rhombohedral Ga1 N1 V2 (space group R3m) by r2SCAN → electrons per atom (filled shells, V 3d) 3.8, band centre from the Fermi level (filled shells, V 3d) -2.66 eV, electrons per atom (filled shells, Ga 4s) 1.1, band centre from the Fermi level (filled shells, Ga 4s) -6.96 eV, electrons per atom (filled shells, Ga 4p) 2.3, band centre from the Fermi level (filled shells, Ga 4p) -3.91 eV
rhombohedral Ir1 K2 O7 Sm2 (space group R3̄c) by r2SCAN → electrons per atom (filled shells, K 3p) 5.9, band centre from the valence band top (filled shells, K 3p) -12.05 eV, electrons per atom (filled shells, Sm 5d) 1.2, band centre from the valence band top (filled shells, Sm 5d) -2.37 eV, electrons per atom (filled shells, Ir 5d) 6.0, band centre from the valence band top (filled shells, Ir 5d) -4.93 eV
hexagonal Al3 Au1 Co1 Ni1 Zr3 (space group P6̄) by r2SCAN → electrons per atom (filled shells, Zr 4d) 3.1, band centre from the Fermi level (filled shells, Zr 4d) -2.42 eV, electrons per atom (filled shells, Co 3d) 7.9, band centre from the Fermi level (filled shells, Co 3d) -2.14 eV, electrons per atom (filled shells, Ni 3d) 8.9, band centre from the Fermi level (filled shells, Ni 3d) -2.44 eV
Cr4Pt15Cu (space group P4/mmm) by r2SCAN → electrons per atom (filled shells, Cr 3d) 4.9, band centre from the Fermi level (filled shells, Cr 3d) -2.23 eV, electrons per atom (filled shells, Pt 5d) 9.0, band centre from the Fermi level (filled shells, Pt 5d) -3.62 eV, electrons per atom (filled shells, Cu 3d) 9.7, band centre from the Fermi level (filled shells, Cu 3d) -2.24 eV
Ti3Cu2In2 (space group Cmmm) by r2SCAN → electrons per atom (filled shells, Ti 3d) 2.9, band centre from the Fermi level (filled shells, Ti 3d) -1.53 eV, electrons per atom (filled shells, Cu 3d) 9.7, band centre from the Fermi level (filled shells, Cu 3d) -3.29 eV, electrons per atom (filled shells, In 5s) 1.1, band centre from the Fermi level (filled shells, In 5s) -6.28 eV
orthorhombic Li1 Rb2 Se4 Ta1 (space group Fddd) by r2SCAN+rVV10 → electrons per atom (filled shells, Rb 4p) 6.0, band centre from the valence band top (filled shells, Rb 4p) -10.37 eV, electrons per atom (filled shells, Ta 5d) 3.8, electrons per atom (filled shells, Se 4p) 4.8, band centre from the valence band top (filled shells, Se 4p) -1.58 eV
Na6BaI8 (space group Fm-3m) by r2SCAN+rVV10 → electrons per atom (filled shells, Ba 5p) 6.0, band centre from the valence band top (filled shells, Ba 5p) -11.71 eV, electrons per atom (filled shells, I 5p) 5.7, band centre from the valence band top (filled shells, I 5p) -0.95 eV
orthorhombic Au1 La3 Si3 (space group Imm2) by r2SCAN → electrons per atom (filled shells, La 5d) 2.2, band centre from the Fermi level (filled shells, La 5d) -2.02 eV, electrons per atom (filled shells, La 4f) 0.1, band centre from the Fermi level (filled shells, La 4f) -1.65 eV, electrons per atom (filled shells, Au 5d) 9.5, band centre from the Fermi level (filled shells, Au 5d) -5.36 eV
monoclinic C₇H₁₁ClN₂OS (space group C2) by r2SCAN+rVV10 → electrons per atom (filled shells, N 2p) 3.0, band centre from the valence band top (filled shells, N 2p) -6.20 eV, electrons per atom (filled shells, S 3p) 3.8, band centre from the valence band top (filled shells, S 3p) -3.04 eV, electrons per atom (filled shells, Cl 3p) 5.7, band centre from the valence band top (filled shells, Cl 3p) -0.79 eV
monoclinic Al1 Cr1 Ga2 S6 (space group C2/c) by r2SCAN → electrons per atom (filled shells, S 3p) 4.7, band centre from the valence band top (filled shells, S 3p) -2.96 eV
triclinic Ag4 Al5 (space group P1̄) by r2SCAN → electrons per atom (filled shells, Ag 4d) 9.7, band centre from the Fermi level (filled shells, Ag 4d) -5.76 eV, electrons per atom (filled shells, Al 3p) 2.3, band centre from the Fermi level (filled shells, Al 3p) -4.21 eV
monoclinic At4 Au1 K1 O12 (space group C2) by r2SCAN → electrons per atom (filled shells, O 2p) 4.9, band centre from the valence band top (filled shells, O 2p) -2.34 eV
NdGeSi (space group Imma) by r2SCAN → electrons per atom (filled shells, Si 3p) 2.8, band centre from the Fermi level (filled shells, Si 3p) -3.99 eV
monoclinic As2 O7 Ti1 (space group C2/c) by r2SCAN → electrons per atom (filled shells, O 2p) 4.9, band centre from the valence band top (filled shells, O 2p) -2.35 eV
cubic At6 Cs2 Gd1 Na1 (space group Fm3̄m) by r2SCAN+rVV10 → electrons per atom (filled shells, Cs 5p) 6.0, band centre from the valence band top (filled shells, Cs 5p) -7.99 eV, electrons per atom (filled shells, Gd 5d) 1.9, band centre from the valence band top (filled shells, Gd 5d) -2.23 eV, electrons per atom (filled shells, Gd 4f) 7.1, band centre from the valence band top (filled shells, Gd 4f) -4.83 eV
orthorhombic Hg1 O2 (space group Pbca) by r2SCAN+rVV10 → electrons per atom (filled shells, Hg 5d) 9.8, band centre from the valence band top (filled shells, Hg 5d) -6.42 eV, electrons per atom (filled shells, O 2p) 4.5, band centre from the valence band top (filled shells, O 2p) -4.62 eV